DFT (r2SCAN) gives the BeSi3V2(101) surface in C2221 a work function φ of 4.5 eV.
DFT (r2SCAN) gives Ruddlesden-Popper IrO4Sr2 an E_form of -2.2 eV atom⁻¹.
hybrid DFT (HSE06) predicts that spinel Cr2MnS4 in Fd-3m (remark: without scattering by spins) has a phonon thermal conductivity along a at 300 K from the BTE with HSE06 force constants of 19.09 W/(m·K), a κ_L along b at 300 K (BTE, HSE06) of 19.09 W/(m·K), a lattice thermal cond. κ_latt ∥ c (T = 300 K, HSE06, Boltzmann eq.) of 19.09 W/(m·K), an isotropic average of κ_l at 300 K in the absence of isotopic disorder (HSE06 Boltzmann transport calculation) of 19.34 W/(m·K) and a lattice thermal conductivity along the most conductive direction at 300 K from the Boltzmann transport equation with HSE06 of 19.09 W/(m·K).
DFT (r2SCAN) predicts that SbSn2Te in R-3m has an E_form of -0.1 eV atom⁻¹.
DFT (r2SCAN) gives the Co4Ge3Sn3Te6(10-11) surface in R-3 (no spin) (remark: may be polar) a specific surface energy of 0.7 J/m2.
r2SCAN+rVV10 gives Cl2F2Rb2Sn in Pnma a shear modulus of 8 GPa and a Young's modulus E of 22 GPa.
hybrid DFT (HSE06) predicts that KLiLu2O4 in R3m has a computed minimum direct energy gap of 4.93 eV, a D_calc of 6.81 g/cm3 and an E_hull (compound itself excluded from the hull) of 42 meV per atom.
DFT (r2SCAN) gives the CaP2Rh2(103) surface in I4/mmm a work function φ of 3.7 eV.
DFT (r2SCAN) gives Hf2N3Sr in P-3m1 a D_calc of 10.15 g/cm3, an E_hull (compound itself excluded from the hull) of -7 meV per atom, a cohesive energy (E_coh) of 6.54 eV atom⁻¹ and a N(E_F) of 0.21 per eV per atom.
DFT (r2SCAN) gives LiLa2O2(AsO4) in P2/c a Debye sound velocity of 2.99 km s⁻¹, a maximum speed of sound in any direction of 6.23 km s⁻¹, a slowest speed of sound in any crystal direction of 2.01 km s⁻¹, a polycrystalline specific acoustic impedance ρv_L of 29.4 MRayl and a minimum lattice thermal conductivity at 300 K (Cahill model) of 0.93 W/(m·K).
PBE0 gives ZnSiO3 in Pnma a magnetic moment per atom of 0.0 μB per atom.
PBE0 predicts that KNbB2O6 in Pmn21 has a magnetic moment per atom of 0.0 μB per atom.